DFT results

first transition state in the aqueous cleavage of the Si-O bond of Si(CH2SiH3)(OH)2-OSiH3 (a cluster model of a low-k film or a silane's monolayer) by water (helped by H3PO4), 3 further explicit waters, etchant at 1 mol/L, associative path; at this point: Si-O forms and 3 H transfers by ωB97M-V/SMD//B3LYP-D4 → WBI of the Si–O bond to the leaving group 0.46, IAO charge on the central Si atom 1.78 e, net atomic charge of the leaving O from IAO population analysis -0.89 e, Wiberg bond index (WBI) for the incipient Si–O bond 0.32